{"compound": "Cu2AsCl", "space_group": "P3m1", "method": "r2SCAN", "electronic density of states near the Fermi level (within about 0.2 eV) [states/eV per atom]": 0.406, "Fermi-surface average of v_F [10⁵ m/s]": 4.636}
{"compound": "PtNiCu2Al6", "space_group": "P3m1", "method": "WC", "electronic density of states near the Fermi level (within about 0.2 eV) [states/eV per atom]": 0.188}
{"compound": "MoWIr4Ga2", "space_group": "P4/mmm", "method": "LDA", "electronic density of states near the Fermi level (within about 0.2 eV) [states/eV per atom]": 0.383}
{"compound": "FeNiPt6", "space_group": "I4/mmm", "method": "r2SCAN", "electronic density of states near the Fermi level (within about 0.2 eV) [states/eV per atom]": 0.626, "spin polarisation near the Fermi level [%]": -25.45, "maximum atom-resolved spin moment [μ_B]": 3.435}
{"compound": "SmCo2P2", "space_group": "I4/mmm", "method": "BEEF-vdW", "electronic density of states near the Fermi level (within about 0.2 eV) [states/eV per atom]": 1.622, "spin polarisation near the Fermi level [%]": 71.79, "maximum atom-resolved spin moment [μ_B]": 5.408}
{"compound": "B2 VRu", "space_group": "Pm-3m", "method": "HSE06", "electronic density of states near the Fermi level (within about 0.2 eV) [states/eV per atom]": 1.192, "Fermi-surface average of v_F [10⁵ m/s]": 3.981}
{"compound": "MnCo3Fe2Ni2", "space_group": "P-4m2", "system": "same cell size and shape as MnCo3Pt2Ni2", "method": "HSE06", "electronic density of states near the Fermi level (within about 0.2 eV) [states/eV per atom]": 0.262, "spin polarisation near the Fermi level [%]": -29.79, "maximum atom-resolved spin moment [μ_B]": 3.981}
{"compound": "V3Al2", "space_group": "P4/mbm", "system": "under 10 GPa pressure", "method": "r2SCAN", "electronic density of states near the Fermi level (within about 0.2 eV) [states/eV per atom]": 0.472}
{"compound": "Nb4GaC2", "space_group": "R-3m", "system": "+2% uniaxial strain along [11-20], other dimensions held", "method": "HSE06", "electronic density of states near the Fermi level (within about 0.2 eV) [states/eV per atom]": 0.343}
{"compound": "AlBi2Se4", "space_group": "R-3m", "system": "same cell size and shape as InBi2Se4", "method": "HISS", "electronic density of states near the Fermi level (within about 0.2 eV) [states/eV per atom]": 0.448}
{"compound": "Nb3TeS5", "space_group": "P31m", "method": "rev-vdW-DF2", "electronic density of states near the Fermi level (within about 0.2 eV) [states/eV per atom]": 0.589}
{"compound": "TaHgCu", "space_group": "P4/nmm", "system": "same cell size and shape as TaAgCu", "method": "TM", "electronic density of states near the Fermi level (within about 0.2 eV) [states/eV per atom]": 0.517}
{"compound": "Sc3Zr3VBi2", "space_group": "P-62m", "method": "HSE06", "electronic density of states near the Fermi level (within about 0.2 eV) [states/eV per atom]": 0.747}
{"compound": "FeWS2Se2", "space_group": "C2/m", "method": "r2SCAN", "electronic density of states near the Fermi level (within about 0.2 eV) [states/eV per atom]": 0.499, "spin polarisation near the Fermi level [%]": -0.37, "maximum atom-resolved spin moment [μ_B]": 3.064}
{"compound": "tetragonal TiRh", "system": "+2% equibiaxial strain in (001)", "method": "PBEsol", "electronic density of states near the Fermi level (within about 0.2 eV) [states/eV per atom]": 1.297, "Fermi-surface average of v_F [10⁵ m/s]": 3.512, "mean in-plane stress (negative in compression) [GPa]": 2.358}
{"compound": "CrPt4CoP", "space_group": "P4/mmm", "method": "PBEsol", "remark": "doubtful", "electronic density of states near the Fermi level (within about 0.2 eV) [states/eV per atom]": 1.121, "spin polarisation near the Fermi level [%]": 87.61, "Hill shear modulus [GPa]": 85.54, "Young's modulus E in the Hill approximation [GPa]": 228.8, "elastic tensor component C11 [GPa]": 331.5, "elastic tensor component C12 [GPa]": 200.7}